Q: What does DD-RSH-CAM give for a tellurium-for-chlorine substitution (Te_Cl) in rhombohedral yttrium oxide chloride (sublattice concentration 1/8) (remark: doubtful: differences from other cells or methods may come from unequal k-meshes, smearings or other settings)?
A: The largest local spin magnetic moment μ_spin is 0.638 Bohr magnetons.

Task: estimate the DFT-r2SCAN result for a cadmium-for-aluminum substitution (Cd_Al) (next to 10 Al and 2 Si) in tetragonal Al8Si [I4/mmm] (sublattice concentration 1/64).
Answer: density of states N(E) averaged over approximately EF ± 0.4 eV 0.380 states/eV per atom

Task: estimate the DFT-r2SCAN result for the neutral iron vacancy (V_Fe) in cubic Laves phase Fe2Yb (24-atom supercell) (remark: 4f moments left out).
Answer: density of states N(E) averaged over approximately EF ± 0.4 eV 0.928 states/eV per atom, spin polarization near the Fermi level -58.42 %, net spin magnetization integrated over the cell 33.26 Bohr magnetons and largest local spin magnetic moment μ_spin 2.447 Bohr magnetons

Task: estimate the DFT-r2SCAN result for orthorhombic W8Nb3Ta5 [Cmm2].
Answer: density of states N(E) averaged over approximately EF ± 0.4 eV 0.757 states/eV per atom

Task: estimate the mTASK result for neutral hydrogen in an interstitial position (H_i) in monoclinic ScLiAs2O7 [C2] (33-atom supercell).
Answer: net spin magnetization integrated over the cell 1 Bohr magnetons and largest local spin magnetic moment μ_spin 0.296 Bohr magnetons

Q: What does DFT-r2SCAN give for monoclinic AlCuSeS [Cc]?
A: The mass density is 4.208 g/cm3, the average nearest-neighbor distance is 2.304 angstrom, the a-axis lattice constant is 7.695 angstrom, the b-axis lattice constant is 7.697 angstrom, the lattice constant c is 6.580 angstrom and the interaxial angle β in the conventional cell is 125.3 °.

Q: What does evGW@r²SCAN give for a neutral gallium antisite on the aluminum site (Ga_Al) (site 2 of 2) in orthorhombic Al2GaInSb4 [Amm2] (32-atom supercell)?
A: The theoretical largest eigenvalue gap in the neighborhood of the Fermi level is 1.192 eV and the theoretical electronic gap between occupied and empty levels is 1.192 eV.

Task: estimate the DFT (LDA) result for orthorhombic Ir2VTiY [F222].
Answer: cell volume per atom 17.7 Å^3/atom

Task: estimate the DFT-r2SCAN result for the neutral rhodium self-interstitial (Rh_i) in tetragonal Rh4YLa2Sb3 [P-4m2] (30-atom supercell).
Answer: largest displacement of a host atom 1.355 angstrom

Task: estimate the r²SCAN+rVV10 result for a carbon-for-nitrogen substitution (C_N) (site 3 of 4) in monoclinic AlSc7N8 [P2/m] (sublattice concentration 1/16).
Answer: substitution energy E_sub 4.33 eV

Q: What does r²SCAN+rVV10 give for Si substituting for Ga in Co7Ga [Fm-3m] (1 in 4)?
A: The density of states N(E) averaged over approximately EF ± 0.4 eV is 0.749 states/eV per atom, the spin polarization near the Fermi level is -61.61 % and the largest local spin magnetic moment μ_spin is 1.895 Bohr magnetons.

Task: estimate the HSEsol result for a (100)-oriented tetragonal Cs2N3Br surface [P4/mbm] (film thickness 12.5 Å).
Answer: E_vac − E_VBM 5.78 eV

Task: estimate the DFT-r2SCAN result for a (11-20)-oriented hexagonal MoTaN2 surface [P-6m2] (film thickness 7.2 Å).
Answer: work function 3.83 eV

Task: estimate the DFT-HSE06 result for an arsenic-for-germanium substitution (As_Ge) (site 1 of 5) in monoclinic Sn3Si3CGe5 [Cm] (sublattice concentration 1/15).
Answer: density of states N(E) averaged over approximately EF ± 0.4 eV 0.119 states/eV per atom

Task: estimate the DFT-PBEsol result for a tin-for-chromium substitution (Sn_Cr) (8-fold site) in trigonal VCr4Te8 [P-3m1] (sublattice concentration 1/8).
Answer: density of states N(E) averaged over approximately EF ± 0.4 eV 0.578 states/eV per atom, spin polarization near the Fermi level 58.93 %, net spin magnetization integrated over the cell 22.84 Bohr magnetons and largest local spin magnetic moment μ_spin 2.933 Bohr magnetons

Task: estimate the LAK result for triclinic Ge4Se5O3 [P1] (remark: doubtful: it includes the strain energy of another functional's geometry).
Answer: ΔH_mix relative to GeO2 (P41212) and GeSe2 (P41212) 74.46 meV per atom

Q: What does DFT-r2SCAN give for tetragonal AlCu4Y5 [P4/mmm]?
A: The cell volume per atom is 21.3 Å^3/atom.

Q: What does r²SCAN+D4 give for a (10-10)-oriented wurtzite cadmium(II) selenide surface [P63mc] (film thickness 11.2 Å) (remark: doubtful: it includes the strain energy of another functional's geometry)?
A: The surface energy σ is 0.40 J m⁻².

Q: What does r²SCAN+SOC give for rhombohedral CuRh4Sc3 [R-3m]?
A: The density of states N(E) averaged over approximately EF ± 0.2 eV is 0.391 states/eV per atom.

Task: estimate the SOGGA result for a (010)-oriented orthorhombic Ir5WTi6 surface [Cmmm] (film thickness 6.4 Å).
Answer: density of states N(E) averaged over approximately EF ± 0.2 eV 0.900 states/eV per atom

Task: estimate the mBEEF result for the neutral hafnium vacancy (V_Hf) in orthorhombic hafnium germanate [P21212] (24-atom supercell) (remark: doubtful: a missing or small moment may come from starting with too little spin, or none).
Answer: theoretical largest eigenvalue gap in the neighborhood of the Fermi level 4.170 eV and theoretical electronic gap between occupied and empty levels 0.000 eV

Task: estimate the PBEsol+U result for Hg substituting for Li in LiUO3 [R3c] (1 in 8).
Answer: theoretical electronic gap between occupied and empty levels 0.149 eV

Task: estimate the DFT-r2SCAN result for orthorhombic NiRhNb [Amm2].
Answer: a-axis lattice constant 3.894 angstrom, b-axis lattice constant 3.589 angstrom and lattice constant c 12.05 angstrom

Task: estimate the SOGGA result for an arsenic-for-sulfur substitution (As_S) (site 2 of 4) in trigonal Zn3Mg3S4Te2 [P3m1] (sublattice concentration 1/12) (remark: doubtful).
Answer: net spin magnetization integrated over the cell 0.498 Bohr magnetons and largest local spin magnetic moment μ_spin 0.061 Bohr magnetons